First-principles data

Ru5Ni3 [Im-3m, no. 229] by AM05 -> heat of formation 0.40 eV per atom
Zn2Ge3O8 [C2/m, no. 12] by HSE -> heat of formation -1.68 eV per atom
In3AlN3As [P3m1, no. 156] by rMS-RPBEl (remark: doubtful: it includes the strain energy of another functional's geometry) -> heat of formation 0.04 eV per atom
Ag6Cu3AlIn2 [C2/m, no. 12] by GGA-PBEsol -> heat of formation -0.01 eV per atom
K2Au2ZrTe4 [C222] by PET-MAD-S 1.6 (machine-learned potential) -> heat of formation -0.81 eV per atom
Ti4PdCu [P4/mmm, no. 123] by revTPSS (remark: doubtful: it includes the strain energy of another functional's geometry) -> heat of formation -0.27 eV per atom
Ag4SnGeSe2Te4 [Cm, no. 8] by r2SCAN-L (remark: doubtful: it includes the strain energy of another functional's geometry) -> heat of formation -0.14 eV per atom
Al5N3P2 [I4/mmm, no. 139] by vdW-DF-cx (remark: doubtful: it includes the strain energy of another functional's geometry) -> heat of formation -0.61 eV per atom
MgZnSSe [R3m, no. 160] by vdW-DF-C09 (remark: doubtful: it includes the strain energy of another functional's geometry) -> heat of formation -1.06 eV per atom
RuCu2Al3 [P-3m1, no. 164] by PET-OMat-S (machine-learned potential) -> heat of formation -0.39 eV per atom
Zr2GeP3 [P-4m2, no. 115] by rSCAN (remark: doubtful: it includes the strain energy of another functional's geometry) -> heat of formation -0.99 eV per atom
NbMo3SSe7 [Pm, no. 6] by r2SCAN+D3(BJ) -> heat of formation -0.84 eV per atom
MnFeCo20Cu2 [Amm2, no. 38] by SevenNet-0 (machine-learned potential) -> heat of formation 0.03 eV per atom
Pb2ErNbO6 [Fm-3m] by GGA-PBEsol -> heat of formation -2.25 eV per atom
La2SnBr2 [R-3m, no. 166] by LDA+SOC (remark: doubtful: it includes the strain energy of another functional's geometry) -> heat of formation -1.56 eV per atom
In6Al2Sb3As5 [R3m] by HSE (remark: doubtful: it includes the strain energy of another functional's geometry) -> heat of formation -0.32 eV per atom
Pb6CdSTe6 [R3m, no. 160] by PET-MAD-S 1.6 (machine-learned potential) -> heat of formation -0.53 eV per atom
Mn2PdNi6 [C2/m, no. 12] by AM05 (remark: doubtful: it includes the strain energy of another functional's geometry) -> heat of formation 0.01 eV per atom
TiTaGe [P4/nmm, no. 129] by GGA-PBEsol -> heat of formation -0.48 eV per atom
AgInTe2 [P21, no. 4] by r²SCAN -> heat of formation -0.34 eV per atom; vs expt.: AgInTe2 (I-42d): formation enthalpy -123 kJ/mol
Ta4TiPt3 [Cmmm, no. 65] by GGA-PBEsol -> heat of formation -0.52 eV per atom
Fe2IrAl3 [P4/mmm, no. 123] by r²SCAN -> heat of formation -0.47 eV per atom
MgSnS2 [P4/nmm] by GGA-PBEsol -> heat of formation -0.91 eV per atom
YNiAg [Pmma, no. 51] by WC (remark: doubtful: it includes the strain energy of another functional's geometry) -> heat of formation -0.32 eV per atom
Hf3Zr2NbN6 [P3m1, no. 156] by SOGGA11 -> heat of formation -1.69 eV per atom
SrCoPdO6 [P-31c, no. 163] by BEEF-vdW -> heat of formation -1.08 eV per atom
La5Bi4Sb [Immm, no. 71] by MS-PBEl (remark: doubtful: it includes the strain energy of another functional's geometry) -> heat of formation -1.17 eV per atom
CdPt4Zn3 [I4/mmm] by GGA-PBEsol -> heat of formation -0.48 eV per atom
TiGaBr6 [R-3] by r2SCAN+D3(BJ) -> heat of formation -1.25 eV per atom
ZrV2C2 [R-3m] by PET-OMAD-S (machine-learned potential) -> heat of formation -0.58 eV per atom
InGaSbAs [Pm, no. 6] by DFT-LDA -> heat of formation -0.16 eV per atom
CS2 [R-3c, no. 167] by MACE-MPA-0+D3(BJ) (machine-learned potential) (remark: doubtful: it relaxed to a cell whose proportions differ from the given one's by over 8%) -> heat of formation 0.20 eV per atom